Task: estimate the GFN1-xTB (tight binding) result for In7N2P3As2 in Cm (-0.5% biaxial strain in the (010) plane).
Answer: volume per atom 23.3 Å3/atom

Task: estimate the DFT (PBEsol) result for Ni2W2CS in #31 (remark: doubtful: it includes the strain energy of another functional's geometry).
Answer: enthalpy of formation 0.15 eV atom⁻¹